According to PBE0-1/3, AgInSnTe$_3$Se (P1, No. 1) has a min. optical phonon freq. at Γ (imag. as negative) of 41.61 cm^-1.

According to r²SCAN, AlCu2InOSe3 (P1, no. 1) has an E$_f$ of -0.82 eV per atom.

According to r²SCAN, In$_2$GaAl$_2$P$_5$ (R3m, No. 160) (at a pressure of 1 GPa) (remark: without LO-TO splitting) has a highest optical phonon frequency at Γ of 467 cm^-1.

According to r²SCAN+D3(BJ), 3R-niobium disulphide (R3m, No. 160) (+0.5% biaxial strain parallel to (0001)) has a calculated E$_g$ of 0.00 eV. In experiments on unstrained NbS2 (phase not stated), the band gap is 0 eV (a metal, no gap).

According to r²SCAN, ZrVNb$_2$N$_4$ (Pmm2, No. 25) has an atomic volume of 10.5 Å³ per atom.

According to GFN1-xTB (tight binding), InGa$_3$P$_3$As (P3m1, No. 156) has an atomic volume of 23.4 Å³ per atom.

At the r²SCAN level, In$_3$GaAl$_2$Sb$_6$ (Cm, No. 8) shows a calculated E$_g$ of 0.46 eV.

At the PET-OMAD-S (machine-learned potential) level, InBP$_2$ (R3m, No. 160) shows a c$_{44}$ of 45.52 GPa, a polycrystalline Poisson's ratio ν (Hill average) of 0.284, an empirically predicted hardness H$_V$ of 6.724 GPa, a v$_L$ (polycrystal) of 5.795 km/s, a transverse elastic wave velocity in the polycrystal of 3.185 km/s and a Debye temperature from elastic constants of 405.3 K.